{"compound": "free-standing (111) slab of monoclinic (P21/c) ZrO₂ with 5 cation layers", "system": "1 O replaced by 2 Cl apiece on each surface per 49 Å² cell", "method": "r²SCAN+rVV10", "remark": "not checked against measurements", "mean bond length of Cl bound to 1 cation (at the face with the lower vacuum level) [Å]": 2.47, "mean Bader charge of Cl bound to 1 cation (at the face with the lower vacuum level) [e]": -0.68, "average bond length of 2-fold coordinated Cl at the surface with the lower vacuum level [angstrom]": 2.62, "average Bader charge of Cl bonded to 2 cations at the surface with the lower vacuum level [e]": -0.68, "average bond length of 2-fold coordinated O at the surface with the lower vacuum level [angstrom]": 1.98, "average Bader charge of O bonded to 2 cations at the surface with the lower vacuum level [e]": -1.24}
{"compound": "freestanding Hf₀.₅Zr₀.₅O₂ membrane with (001) faces and 6 cation layers, derived from the tetragonal P42/nmc polymorph", "system": "indices in the a, b, c = 3.6, 3.6, 5.2 Å setting, Hf/Zr alternating plane by plane, after adsorption of 2 HCl per side per 26 Å² cell", "method": "r²SCAN+rVV10", "remark": "not checked against measurements", "average bond distance of surface chlorine coordinated by 1 cation [angstrom]": 2.49, "mean Bader charge on surface chlorine atoms coordinated to 1 cation [e]": -0.66, "⟨M–O⟩ bond length of 4-coordinated surface O atoms [angstrom]": 2.21, "average net atomic charge (Bader) of surface oxygen with 4 cation neighbors [e]": -1.33, "mean surface M–(μ_2-OH) distance [angstrom]": 2.08, "mean QTAIM charge of surface OH with 2 nearest-neighbour cations [e]": -0.65}
{"compound": "free-standing (111) slab of monoclinic (P21/c) HfO₂ with 5 cation layers", "system": "1 O replaced by 2 Cl apiece on each surface per 49 Å² cell", "method": "r²SCAN+rVV10", "remark": "not checked against measurements", "average bond distance of surface chlorine coordinated by 1 cation [angstrom]": 2.44, "mean Bader charge on surface chlorine atoms coordinated to 1 cation [e]": -0.67, "⟨M–Cl⟩ bond length of 2-coordinated surface Cl atoms [angstrom]": 2.58, "average net atomic charge (Bader) of surface chlorine with 2 cation neighbors [e]": -0.67, "⟨M–O⟩ bond length of 2-coordinated surface O atoms [angstrom]": 1.97, "average net atomic charge (Bader) of surface oxygen with 2 cation neighbors [e]": -1.24}
{"compound": "free-standing α-Al₂O₃(112̄0) slab (corundum, R3̄c) with 6 cation layers", "system": "top and bottom surfaces each with 2 HCl added per 36 Å², Miller indices of the 4.8 × 4.8 × 13.0 Å cell", "method": "r²SCAN+rVV10", "remark": "not checked against measurements", "average bond distance of surface chlorine coordinated by 1 cation [angstrom]": 2.22, "mean Bader charge on surface chlorine atoms coordinated to 1 cation [e]": -0.79, "⟨M–Cl⟩ bond length of 2-coordinated surface Cl atoms [angstrom]": 2.40, "average net atomic charge (Bader) of surface chlorine with 2 cation neighbors [e]": -0.82, "⟨M–O⟩ bond length of 3-coordinated surface O atoms [angstrom]": 1.80, "average net atomic charge (Bader) of surface oxygen with 3 cation neighbors [e]": -1.64}